Calculated properties

HSE06 predicts that ZnCd2MgTe4 in R3m, #160 has an average electron effective mass of 0.12 m0.

LDA gives Mg4Zn2Te3S3 in P1 an average electron effective mass of 0.17 m0.

TASK gives Cd3LiTlO4 in Cm, #8 an average electron effective mass of 0.59 m0.

PBEsol gives In5AgS4Se4 in P-42m, #111 (remark: doubtful: the gap is so narrow that the bands may be inverted) an average electron effective mass of 0.10 m0.

PBEsol gives In2SeBr4 in I4/mmm, #139 an average electron effective mass of 0.56 m0.

PBEsol predicts that Ga2AlP2As in Imm2 (remark: doubtful) has an average electron effective mass of 0.36 m0.

PBEsol predicts that ScLiSTe in Cc, #9 has an average electron effective mass of 1.16 m0.

r2SCAN gives Lu2TaNbO8 in P2 an average electron effective mass of 4.13 m0.